DFT results

crystal, space group, system, method, result
RuAl2, "I4/mmm, #139", "under uniaxial strain of +1% in the [001] direction, other dimensions fixed", DFT (r2SCAN), E(ε) − E(0) 1.172 meV per atom; uniaxial normal stress (compression negative) 2.871 GPa
Ti2PtAl3, "P6_3/mmc, #194", (0001)-plane biaxial strain: +2%, EAM (force field), E(ε) − E(0) 3.752 meV per atom; mean biaxial stress (tension positive) 1.805 GPa
silica, "I4_1/amd, #141", uniaxial strain ∥ [100]: -0.5%, BKS (force field), E(ε) − E(0) 0.202 meV per atom; uniaxial normal stress (compression negative) -0.638 GPa
LiIn5S4Se4, "P-42m, #111", "under uniaxial strain of +2% in the [110] direction, other dimensions fixed", PET-OMAD-S (machine-learned potential), E(ε) − E(0) 2.200 meV per atom; uniaxial normal stress (compression negative) 1.319 GPa